Computed values

Calculations on Co₃SiAl₂ (space group P4/mmm) with HSE12 (remark: doubtful) yield a minimum optical phonon frequency ω_min at the Γ point (imaginary modes negative) of 141.0 cm-1.
With r2SCAN meta-GGA, we obtain for RbKAg₂Te₂ (space group P-3m1) a minimum optical phonon frequency ω_min at the Γ point (imaginary modes negative) of 37.44 cm-1, a lattice thermal conductivity at 300 K, averaged over x, y and z of 1.301 W/mK, a lattice thermal conductivity κ_⊥ (normal to c) at 300 K of 1.644 W/mK, a c-axis lattice thermal conductivity at 300 K of 0.615 W/mK and an average κ_L at 300 K (isotopically pure) of 1.308 W/mK.